First-principles data

crystal	symmetry	theory	RI (long-wavelength limit)	electronic contribution to the dielectric constant	real refractive index (589 nm)	Δn (long-wavelength limit)	589 nm birefringence	E$_{onset}$ (direct absorption, α = 1/μm) [eV]
triclinic C$_{6}$H$_{18}$FeHgN$_{4}$Sb$_{2}$Se$_{5}$	P$\bar{1}$, no. 2	r²SCAN+rVV10 shifted to the HSE06 gap	2.31	5.35	2.51	0.252	0.377	2.44